Compound  Symmetry  Case  Theory  Specific surface energy [J/m2]
TiNb7  I4/mmm  (100) surface  DFT-PBEsol  2.26